Simulation summary

[r²SCAN+rVV10] monoclinic C₃H₉F₅OSiTe [P2₁/c]: nearest neighbours (H–C) = 1.09 Å, nearest neighbours (Si–O) = 1.72 Å, nearest neighbours (O–Te) = 1.84 Å, nearest neighbours (Te–F) = 1.85 Å
[r²SCAN+rVV10 shifted to the HSE06 gap] monoclinic CaY₂Te₄ [P2/m]: refractive index at 589 nm (at 30° from c) = 2.97, refractive index at 589 nm (along b) = 3.19, refractive index at 589 nm (at 12° from a) = 3.32
[r²SCAN+U+rVV10] monoclinic Fe(BF₄)₂ [C2/m]: largest spin moment within a sphere = 3.49 μB
[r2SCAN meta-GGA] D022 HfGa₃: shear modulus = 82.6 GPa, Young's modulus = 200 GPa, Poisson ratio = 0.21, density = 9.59 g/cm³, hydrostatic bulk modulus = 114 GPa, universal anisotropy index = 0.40